Relaxed structures from a DFT study of these cases:
- cleavage on the (11-20) plane of C (P63/mmc); graphitic structure
- the (11-20) surface of C (P63/mmc); graphitic structure, cut between atomic planes 1.23 Å apart

They can include metastable forms, forms that only their symmetry keeps from distorting, and reference structures, such as a clean host or a free molecule. Many lattices were held, and may come from another functional. Learned potentials proposed many of the starting structures, and made any amorphous part.

A slab (52 C atoms), relaxed in r2SCAN+rVV10 with the first 16 atoms held:
52
Lattice="4.2523 0 0 0 6.6669 0 0 0 28.5" pbc="T T F"
C 0.709 1.667 12.388
C 2.126 1.667 12.388
C 2.126 5 12.388
C 3.544 5 12.388
C 0 1.667 13.615
C 2.835 1.667 13.615
C 0 5 13.615
C 1.417 5 13.615
C 0.709 1.667 14.843
C 2.126 1.667 14.843
C 2.126 5 14.843
C 3.544 5 14.843
C 0 1.667 16.07
C 2.835 1.667 16.07
C 0 5 16.07
C 1.417 5 16.07
C 2.931 1.667 6.355
C 4.159 1.667 6.351
C 0.726 1.667 7.474
C 2.112 1.667 7.475
C 2.218 5 7.577
C 3.447 5 7.58
C 2.838 1.667 8.705
C 4.251 1.667 8.705
C 0.014 5 8.7
C 1.402 5 8.701
C 0.712 1.667 9.933
C 2.125 1.667 9.934
C 2.128 5 9.931
C 3.542 5 9.93
C 0.001 1.667 11.162
C 2.835 1.667 11.163
C 0.002 5 11.16
C 1.415 5 11.16
C 0.712 1.667 17.298
C 2.124 1.667 17.298
C 2.125 5 17.296
C 3.543 5 17.295
C 2.837 1.667 18.528
C 4.25 1.667 18.527
C 0.001 5 18.524
C 1.414 5 18.525
C 0.724 1.667 19.757
C 2.112 1.667 19.758
C 2.127 5 19.753
C 3.54 5 19.753
C 2.931 1.667 20.878
C 4.16 1.667 20.881
C 0.014 5 20.983
C 1.4 5 20.984
C 2.219 5 22.107
C 3.447 5 22.103

A slab (52 C atoms), relaxed in r2SCAN+rVV10 with the first 12 atoms held:
52
Lattice="4.2523 0 0 0 6.6669 0 0 0 27.2" pbc="T T F"
C 0.709 1.667 12.388
C 2.126 1.667 12.388
C 2.126 5 12.388
C 3.544 5 12.388
C 0 1.667 13.615
C 2.835 1.667 13.615
C 0 5 13.615
C 1.417 5 13.615
C 0.709 1.667 14.843
C 2.126 1.667 14.843
C 2.126 5 14.843
C 3.544 5 14.843
C 2.922 1.667 6.349
C 1.33 5 6.349
C 4.151 1.667 6.357
C 0.102 5 6.357
C 0.72 1.667 7.475
C 2.107 1.667 7.475
C 2.145 5 7.475
C 3.532 5 7.475
C 2.834 1.667 8.705
C 4.247 1.667 8.705
C 0.005 5 8.705
C 1.419 5 8.705
C 0.709 1.667 9.934
C 2.121 1.667 9.934
C 2.131 5 9.934
C 3.543 5 9.934
C 2.834 1.667 11.163
C 4.252 1.667 11.163
C 0.001 5 11.163
C 1.419 5 11.163
C 2.834 1.667 16.068
C 4.252 1.667 16.067
C 0.001 5 16.067
C 1.419 5 16.068
C 0.709 1.667 17.297
C 2.121 1.667 17.296
C 2.131 5 17.296
C 3.543 5 17.297
C 2.834 1.667 18.525
C 4.247 1.667 18.525
C 0.005 5 18.525
C 1.419 5 18.525
C 0.72 1.667 19.756
C 2.107 1.667 19.756
C 2.145 5 19.756
C 3.532 5 19.756
C 2.922 1.667 20.881
C 4.151 1.667 20.874
C 0.102 5 20.874
C 1.33 5 20.881

A slab (52 C atoms), relaxed in r2SCAN+rVV10 with the first 16 atoms held:
52
Lattice="4.2523 0 0 0 6.6669 0 0 0 28.5" pbc="T T F"
C 0.709 1.667 12.388
C 2.126 1.667 12.388
C 2.126 5 12.388
C 3.544 5 12.388
C 0 1.667 13.615
C 2.835 1.667 13.615
C 0 5 13.615
C 1.417 5 13.615
C 0.709 1.667 14.843
C 2.126 1.667 14.843
C 2.126 5 14.843
C 3.544 5 14.843
C 0 1.667 16.07
C 2.835 1.667 16.07
C 0 5 16.07
C 1.417 5 16.07
C 3.562 1.667 6.623
C 0.69 5 6.623
C 0.621 1.667 7.385
C 2.235 1.667 7.384
C 2.017 5 7.384
C 3.631 5 7.385
C 0.023 1.667 8.714
C 2.828 1.667 8.712
C 1.424 5 8.712
C 4.23 5 8.714
C 0.713 1.667 9.928
C 2.134 1.667 9.926
C 2.119 5 9.926
C 3.539 5 9.928
C 2.84 1.667 11.161
C 4.252 1.667 11.162
C 0.001 5 11.162
C 1.412 5 11.161
C 0.714 1.667 17.296
C 2.126 1.667 17.296
C 2.127 5 17.296
C 3.538 5 17.296
C 0.007 1.667 18.532
C 2.839 1.667 18.53
C 1.413 5 18.53
C 4.245 5 18.532
C 0.702 1.667 19.745
C 2.149 1.667 19.744
C 2.103 5 19.744
C 3.55 5 19.745
C 0.109 1.667 21.074
C 2.748 1.667 21.073
C 1.505 5 21.073
C 4.143 5 21.074
C 1.436 1.667 21.835
C 2.816 5 21.835

A slab (52 C atoms), relaxed in r2SCAN+rVV10 with the first 16 atoms held:
52
Lattice="4.2523 0 0 0 6.6669 0 0 0 28.5" pbc="T T F"
C 0.708 1.667 12.388
C 2.126 1.667 12.388
C 2.126 5.001 12.388
C 3.543 5.001 12.388
C 0 1.667 13.615
C 2.835 1.667 13.615
C 0 5.001 13.615
C 1.417 5.001 13.615
C 0.708 1.667 14.843
C 2.126 1.667 14.843
C 2.126 5.001 14.843
C 3.543 5.001 14.843
C 0 1.667 16.07
C 2.835 1.667 16.07
C 0 5.001 16.07
C 1.417 5.001 16.07
C 0.687 3.335 7.026
C 3.565 3.333 7.026
C 1.269 2.161 7.569
C 2.659 2.174 7.564
C 1.593 4.494 7.564
C 2.983 4.507 7.569
C 0.403 1.634 8.686
C 3.241 1.632 8.708
C 1.011 5.037 8.708
C 3.848 5.034 8.686
C 0.977 1.519 9.932
C 2.397 1.521 9.915
C 1.855 5.148 9.915
C 3.274 5.149 9.932
C 0.131 1.574 11.14
C 4.121 5.094 11.14
C 2.967 1.576 11.171
C 1.285 5.093 11.171
C 0.84 1.576 17.287
C 2.257 1.574 17.318
C 1.995 5.094 17.318
C 3.411 5.093 17.287
C 0.271 1.521 18.542
C 3.103 1.519 18.525
C 1.148 5.149 18.525
C 3.981 5.148 18.542
C 1.115 1.632 19.75
C 3.137 5.037 19.75
C 2.53 1.634 19.772
C 1.722 5.034 19.772
C 0.533 2.174 20.894
C 3.395 2.161 20.889
C 0.856 4.507 20.889
C 3.719 4.494 20.894
C 1.439 3.333 21.432
C 2.813 3.335 21.432

A slab (52 C atoms), relaxed in r2SCAN+rVV10 with the first 16 atoms held:
52
Lattice="4.2523 0 0 0 6.6669 0 0 0 28.5" pbc="T T F"
C 0.709 1.667 12.388
C 2.126 1.667 12.388
C 2.126 5 12.388
C 3.544 5 12.388
C 0 1.667 13.615
C 2.835 1.667 13.615
C 0 5 13.615
C 1.417 5 13.615
C 0.709 1.667 14.843
C 2.126 1.667 14.843
C 2.126 5 14.843
C 3.544 5 14.843
C 0 1.667 16.07
C 2.835 1.667 16.07
C 0 5 16.07
C 1.417 5 16.07
C 4.019 6.622 6.818
C 2.632 0.034 6.926
C 2.322 5.316 7.484
C 0.543 0.969 7.594
C 1.925 1.058 7.606
C 3.702 5.362 7.592
C 4.122 1.52 8.715
C 2.702 1.555 8.716
C 0.146 5.002 8.743
C 1.55 5.024 8.677
C 0.622 1.716 9.924
C 2.04 1.725 9.939
C 2.215 4.89 9.923
C 3.634 4.885 9.941
C 1.463 4.924 11.148
C 2.794 1.723 11.157
C 4.21 1.721 11.166
C 0.043 4.924 11.173
C 0.668 1.611 17.301
C 2.083 1.613 17.292
C 2.169 5.077 17.285
C 3.589 5.077 17.31
C 2.748 1.617 18.534
C 4.167 1.608 18.519
C 0.089 5.11 18.535
C 1.508 5.115 18.517
C 0.575 1.779 19.742
C 1.995 1.813 19.743
C 2.273 4.998 19.715
C 3.676 4.976 19.781
C 4.051 2.276 20.852
C 2.669 2.364 20.864
C 1.576 4.639 20.866
C 0.196 4.684 20.974
C 0.506 3.299 21.532
C 1.892 3.379 21.64

A slab (52 C atoms), relaxed in r2SCAN+rVV10 with the first 12 atoms held:
52
Lattice="4.2523 0 0 0 6.6669 0 0 0 27.2" pbc="T T F"
C 0.709 1.668 12.387
C 2.126 1.668 12.387
C 2.126 5.001 12.387
C 3.544 5.001 12.387
C 0 1.668 13.615
C 2.835 1.668 13.615
C 0 5.001 13.615
C 1.418 5.001 13.615
C 0.709 1.668 14.843
C 2.126 1.668 14.843
C 2.126 5.001 14.843
C 3.544 5.001 14.843
C 2.535 2.699 6.612
C 3.916 2.694 6.614
C 0.336 3.975 6.614
C 1.717 3.97 6.612
C 0.465 1.816 7.507
C 1.87 1.811 7.515
C 2.383 4.858 7.515
C 3.788 4.853 7.507
C 2.646 1.508 8.699
C 4.067 1.508 8.711
C 0.186 5.161 8.711
C 1.607 5.161 8.699
C 0.585 1.494 9.931
C 2.001 1.494 9.94
C 2.251 5.174 9.94
C 3.667 5.175 9.931
C 2.775 1.579 11.154
C 4.192 1.581 11.17
C 0.061 5.088 11.17
C 1.477 5.089 11.154
C 2.775 1.579 16.076
C 4.192 1.581 16.06
C 0.061 5.088 16.06
C 1.477 5.089 16.076
C 0.585 1.494 17.299
C 2.001 1.494 17.29
C 2.251 5.174 17.29
C 3.667 5.175 17.299
C 2.646 1.508 18.531
C 4.067 1.508 18.519
C 0.186 5.161 18.519
C 1.607 5.161 18.531
C 0.465 1.816 19.723
C 1.87 1.811 19.715
C 2.383 4.858 19.715
C 3.788 4.853 19.723
C 2.535 2.699 20.618
C 3.916 2.694 20.616
C 0.336 3.975 20.616
C 1.717 3.97 20.618
